{"compound": "V2Mn3Al3", "space_group": "Immm", "method": "DFT (r2SCAN)", "shortest V–Mn bond length [Å]": 2.55, "shortest Mn–Al bond length [Å]": 2.62}
{"compound": "Mg2ZrN2", "space_group": "P-3m1", "method": "r²SCAN+rVV10", "shortest Mg–N bond length [Å]": 2.23, "shortest Zr–N bond length [Å]": 2.24}